DFT results

β-Si3N4(0001) bearing 6.0 NH2 groups and 6.0 NH groups per nm², reaction N-H* + CoCp2 → N-Co(C5H5)* + CpH (first ligand exchange), 1.50 nm² surface cell by r2SCAN+rVV10 (remark: not checked against measurements) => pre-reaction adsorption energy, negative when bound -0.54 eV, ΔE_rxn from the separated reactants to the adsorbed products, prior to desorption 1.09 eV